DFT results

We ran DD-RSH-CAM on Mn on Mg's site in rutile MgF2 (space group P42/mnm) and found that its nearest-neighbor Mn-F distance (charge state +3) is 1.78 Å, its Δr(Mn) from the lattice site, q = +3 is 0.00 Å, its nearest-neighbor Mn-F distance (charge state +2) is 1.78 Å, its Δr(Mn) from the lattice site, q = +2 is 0.00 Å, its nearest-neighbor Mn-F distance (charge state +1) is 1.83 Å and its Δr(Mn) from the lattice site, q = +1 is 0.00 Å.